DFT results

Q: What does r2SCAN meta-GGA give for the (110) facet of tetragonal Al₄Cu₃Co (space group P4/mmm) (thickness t = 10.3 Å)?
A: The specific surface energy is 1.3 J m⁻².

Task: estimate the HISS result for a (001) film of AuY₅Te₄ (about 9 Å thick, orientation given in the ordered crystal's axes, with indium in place of the outermost yttrium) (remark: doubtful: this k-mesh is coarse for a metal).
Answer: WF 4.0 eV